Simulation summary

1. Al2B2NAs3 [Cm]: hybrid DFT (HSE06) computed direct gap Eg,dir 0.855 eV
2. PCl3 [P63], at 1.5 GPa: HLE17 computed direct gap Eg,dir 4.645 eV